DFT results

1. Au2Nb (No. 191), pressure: 12 GPa: HSE06 lowest optical phonon at the zone centre (negative if imaginary) 56.24 cm⁻¹
2. Sn2ZnMgO6 (No. 146): r²SCAN lowest optical phonon at the zone centre (negative if imaginary) 129.1 cm⁻¹
3. Cd2Zn4S3Se3 (P3m1), -0.5% biaxial strain in the (10-10) plane: Stillinger-Weber (force field) lowest optical phonon at the zone centre (negative if imaginary) 41.36 cm⁻¹
4. MgCdZnTe3 (Cm): r²SCAN lowest optical phonon at the zone centre (negative if imaginary) 42.89 cm⁻¹, mean lattice thermal conductivity at 300 K 5.940 W/(m K), mean lattice thermal conductivity at 300 K with a single isotope of each element 6.090 W/(m K)
5. Au3Ag (Pmm2), at 4.5 GPa: PBEsol lowest optical phonon at the zone centre (negative if imaginary) 50.76 cm⁻¹
6. OsLaSi3 (No. 107): HSE06 lowest optical phonon at the zone centre (negative if imaginary) 126.0 cm⁻¹
7. Al2Ga2BP5 (No. 160): GFN1-xTB (tight binding) lowest optical phonon at the zone centre (negative if imaginary) 59.84 cm⁻¹
8. α-strontium metasilicate, (100) plane strained biaxially by +1.6%, remaining dimensions unchanged: rigid-ion Morse (force field) lowest optical phonon at the zone centre (negative if imaginary) 61.28 cm⁻¹